Computed values

formula; space group; case; method; remark; photon energy of vertical emission on electron capture at charge 0, if radiative [eV]
monoclinic HfO2; P21/c; Sr on Hf's site, net spin 0 μB at charge 0 and 1 μB at charge -1, in a metastable form at charge 0; r2SCAN; "one charge is never the lowest (negative U); such energies were too low in their lab check"; 0.47